DFT results

| formula | symmetry | case | theory | remark | result | experiment |
|---|---|---|---|---|---|---|
| Mg8Zn3GaSe12 | Cm | - | r2SCAN meta-GGA | - | magnetic moment 0.00 μB per atom | - |
| SrNdAlGeO6 (1 1 2) | P2_1/m, #11 | - | r2SCAN meta-GGA | - | specific surface energy 1.52 J/m2 | - |
| TiPtSi | F-43m, #216 | - | DFT (PBEsol) | - | calculated band gap 0.90 eV | - |
| Sc5Ta2N8 | Cmcm, #63 | - | r2SCAN meta-GGA | - | magnetic moment 0.00 μB per atom | - |
| LaCuOS | P4/nmm, #129 | - | HSE06 hybrid DFT | - | calculated Eg^dir 2.89 eV; bandgap calculated with spin–orbit coupling (SOC) 2.89 eV | band gap 3.1 eV (ZrCuSiAs type, direct), band gap 3.1 eV (ZrCuSiAs type) |
| Mg2PdCu | Fm-3m | - | r2SCAN meta-GGA | - | bulk modulus 90 GPa | - |
| Bi6ThTcO8(NO3)8 | Cm, #8 | - | r²SCAN+rVV10 | - | enthalpy of formation -0.88 eV/atom | - |
| Au7Hg | R-3m | - | r2SCAN meta-GGA | - | enthalpy of formation 0.04 eV/atom | - |
| GaAlTe3 | Cc, #9 | - | r²SCAN+rVV10 | - | magnetic moment 0.00 μB per atom | - |
| Fe2Pt3Al (0 0 1) | P2_1/m, #11 | slab: large | RPBE | - | DFT-RPBE adsorption energy E_ads of O -0.10 eV | - |
| Ba2AlNbO6 | Fm-3m, #225 | - | HSE06 hybrid DFT | - | calculated band gap 4.60 eV | - |
| TlAuS2 | Pmna, #53 | - | r2SCAN meta-GGA | - | atomic volume 25.4 Å3/atom | - |
| La7NiThTa7O32 | P1 | - | r²SCANh | - | calculated band gap 2.58 eV | - |
| Bi2Te3O12 | P-3m1, #164 | - | r2SCAN meta-GGA | - | atomic volume 16.9 Å3/atom | - |
| Ba6Sc2Al3IrO15 | P-6m2 | (10-11) surface | r2SCAN meta-GGA | perhaps lowered by a distortion | specific surface energy 1.33 J/m2 | - |
| ordered In0.5Ga0.5As | I-42d, #122 | - | the study of doping limits (r²SCAN+rVV10, against HSE06's band edges) | - | n-type pinning energy below the CBM -0.75 eV; p-type doping limit above the VBM -0.71 eV | - |